Simulation summary

PBE run on Co2Ni11In9 (space group C2/m) finished: enthalpy of formation = -0.1 eV/atom
optB88-vdW run on WHfSe4 (space group P-6m2) finished: enthalpy of formation = -0.8 eV/atom
r²SCAN+rVV10 run on TiMoS3Se (space group P3m1) (remark: doubtful: it includes the strain energy of another functional's geometry) finished: enthalpy of formation = -1.1 eV/atom
PBE+D3(BJ) run on Sn3S5Se (space group P3m1) finished: enthalpy of formation = -0.5 eV/atom
r2SCAN run on ordered Sc0.25Al0.75N (space group P3m1) (remark: doubtful: it includes the strain energy of another functional's geometry) finished: enthalpy of formation = -1.7 eV/atom
LDA run on Hf2SnSiO8 (space group Cmm2) (remark: doubtful: it includes the strain energy of another functional's geometry) finished: enthalpy of formation = -3.1 eV/atom
PBE run on PtNi2 (space group Cmcm) (remark: doubtful: it includes the strain energy of another functional's geometry) finished: enthalpy of formation = 0.0 eV/atom
LDA run on TiMg (space group P-6m2) finished: enthalpy of formation = 0.2 eV/atom
PBEsol run on HfZr2TiO8 (space group C2/m) finished: enthalpy of formation = -3.4 eV/atom
PBEsol run on Ba3TaTi2O9 (space group P4/mmm) (remark: doubtful: it includes the strain energy of another functional's geometry) finished: enthalpy of formation = -3.2 eV/atom
LDA run on YTaP2Cl2 (space group P-6m2) finished: enthalpy of formation = -0.5 eV/atom
PBE run on ordered Sn0.5Ge1.5Pb (space group I-4m2) finished: enthalpy of formation = 0.2 eV/atom
PET-OMat-S (machine-learned potential) run on PdPtCu6 (space group Fm-3m) finished: enthalpy of formation = -0.1 eV/atom
SevenNet-l3i5 (machine-learned potential) run on Pb2Zr2N3F3 (space group Pmmm) finished: enthalpy of formation = -1.5 eV/atom
r2SCAN run on TiMoN2 (space group P63/mmc) finished: enthalpy of formation = -1.1 eV/atom
PBE run on Pb3HfTi2O9 (space group P4/mmm) finished: enthalpy of formation = -2.3 eV/atom